First-principles data

MACE-MPA-0 (machine-learned potential) predicts that orthorhombic ordered Mg₀.₅Hg₀.₂₅Zn₀.₂₅Te (space group Pmm2) ((100) biaxial strain, ε = -0.8%) has an average volume per atom of 33.8 Å³/atom.

PBEsol predicts that orthorhombic yttrium oxyfluoride (space group Pnma) has an elastic Debye temperature θD of 430.8 K.